Simulation summary

When C7H6ClN3O4S2 (space group P1) (+1% biaxial strain in the (001) plane) is calculated with r²SCAN+D3(BJ), the E_strain is 0.102 meV per atom and the average in-plane normal stress (+ tensile, − compressive) is 0.282 GPa.
When V2CrSi6 (space group #21) (+3% biaxial strain in the (100) plane) is calculated with r²SCAN (remark: doubtful), the E_strain is 31.14 meV per atom.
When In2Al2PAs3 (space group #35) (-3% biaxial strain in the (001) plane) is calculated with PBEsol+D3(BJ), the E_strain is 13.90 meV per atom and the average in-plane normal stress (+ tensile, − compressive) is -3.121 GPa.
We ran EAM (force field) on Ta5Pd2 (space group #139) (+1.2% uniaxial strain along [100]) and found that its E_strain is 0.754 meV per atom and its uniaxial stress σ (positive in tension) is 1.181 GPa.
We ran MACE-MPA-0 (machine-learned potential) on ZrTiIr4Cu2 (space group #123) (+2% biaxial strain in the (100) plane, other dimensions held) and found that its E_strain is 18.48 meV per atom and its average in-plane normal stress (+ tensile, − compressive) is 9.512 GPa.
When YLuN2 (space group #164) (+1.2% biaxial strain in the (0001) plane) is calculated with WC, the E_strain is 4.833 meV per atom and the average in-plane normal stress (+ tensile, − compressive) is 4.641 GPa.
When LaYScAlO6 (space group #146) (-1% uniaxial strain along [11-20]) is calculated with PET-MAD-S 1.6+D3(BJ) (machine-learned potential), the E_strain is 0.910 meV per atom and the uniaxial stress σ (positive in tension) is -2.320 GPa.
When CoPt2Ni9 (space group P4/mmm) (-1.6% uniaxial strain along [100]) is calculated with EAM (force field), the E_strain is 1.032 meV per atom and the uniaxial stress σ (positive in tension) is -1.777 GPa.